First-principles data

wurtzite aluminum nitride (P63mc), C-Zn pair (CN–ZnAl), charge -1, spin 1/2, about C3v symmetry, nucleus: Al with 4 N at 1.85 to 1.90 Å, 3.74 Å from the atom with the most spin, mean of 6 alike | HSE06 (remark: the isotropic part lacks core polarization) | smallest-magnitude principal value of the ²⁷Al hyperfine tensor: -0.56 MHz | intermediate-magnitude principal value of the ²⁷Al hyperfine tensor: -1.47 MHz | ²⁷Al principal hyperfine constant Aii (largest in magnitude): -1.59 MHz